First-principles data

| crystal | symmetry | method | remark | enthalpy of formation [eV atom⁻¹] |
|---|---|---|---|---|
| S1 Se1 Sr2 | R3m, rhombohedral | rSCAN | doubtful: it includes the strain energy of another functional's geometry | -2.31 |
| CaSn2Sb | P4/mmm | LDA | - | -0.49 |